Within DFT (LDA), GaGe (F-43m) (on the lattice of SnGe) is found to have a stiffness matrix element C44 of 13.48 GPa.